Calculated properties

formula & case & theory & remark & result \\
\hline
adsorbate-free Ta(110) & surface Ta atom (bonded to 10 Ta, and to Si of the adsorbate; level with the adsorbate-free surface's top heavy atom) beside the adsorbed product of the step SiH2Cl* → SiH2* + Cl* (earlier: SiH2Cl2 dissociates at its bond to Cl), θ = 0.81 nm⁻² & RPBE ΔSCF on r²SCAN+rVV10 geometries & its lab check passed, but had no case like this; the product may have lower forms & Ta 4f7/2 binding energy (referenced to the Fermi level, calibrated to one measured line) 21.77 eV; Ta 4f7/2 BE shift from the substrate signal 0.20 eV \\
bare cubic TaN(100), distorted & surface Ta atom (bonded to 5 N, and to Sn of the adsorbate; 0.6 Å below the adsorbate-free surface's top heavy atom) beside reacted SnCl4 (split into Cl2Sn (on Ta) and 2 × Cl (on Ta)), coverage 0.65 per nm² & r²SCAN ΔSCF on r²SCAN+rVV10 geometries & its lab check passed, but had no case like this; the thin slab distorts; the surface is metastable, as it has a lower form; the slab is probably too thin, so it may be 0.4 eV off; its calibration, in a metal, may not carry over; other products may be lower & Ta 4f7/2 binding energy (referenced to the Fermi level, calibrated to one measured line) 23.47 eV \\